DFT results

Within PET-MAD-S 1.6 (machine-learned potential), Ga3P2As (space group P3m1) is found to have an E_form of -0.49 eV atom⁻¹.